Within rev-vdW-DF2, the reaction Rh(CH2CHCHCH2)(Cp)* → Rh(Cp)* + CH2CHCHCH2* on Rh(211) precovered with 11.2 H per nm² (1.78 nm² cell) is found to have a breaking Rh-C bond distance at the TS of 2.31 Å, a ν_imag of the transition state (magnitude, slab frozen) of 226 cm⁻¹, a q_ads(TS), net Bader charge of -0.07 e and a zero-point energy correction to the forward activation energy of -0.07 eV.